Compound, Space group, Case, Functional, E_vac − E_F [eV]
MgPd3Sn, Cmcm, (001) surface, DFT (r2SCAN), 4.46
CeO5V2, Pbam, (201) surface, DFT (r2SCAN), 3.51
NiRhGe, Pnma, "(112) surface, no spin", r2SCAN+rVV10, 4.90
AgCa2Pt2, Immm, (011) surface, DFT (r2SCAN), 3.72
BaPd2Bi, Pnma, (102) surface, DFT (r2SCAN), 2.90
Ca4Rh3, C2/c, (11-2) surface, DFT (r2SCAN), 2.86
Al2NiSc, Cmcm, "(010) surface, no spin", DFT (r2SCAN), 3.20
B2Co3Gd, P6/mmm, (10-11) surface, DFT (r2SCAN), 3.84
Ag3LiMg, P21/m, (10-3) surface, DFT (r2SCAN), 3.93
HgLaSn2, P4/mmm, (212) surface, DFT (r2SCAN), 3.71
MgNZr3, Pm-3m, (110) surface, DFT (r2SCAN), 3.40
AuSi, Pnma, (100) surface, DFT (r2SCAN), 4.89